Computed values

| Formula | Symmetry | Method | ΔH_f [eV per atom] |
|---|---|---|---|
| Ga2SeTe | C2/m | r²SCAN+rVV10 | -0.5 |